[hybrid DFT (HSE06)] Y8Pt3PSe4 (R-3m), neutral P-on-Pt antisite, 32-atom cell: density of states within about 0.4 eV of the Fermi level = 0.501 states/eV per atom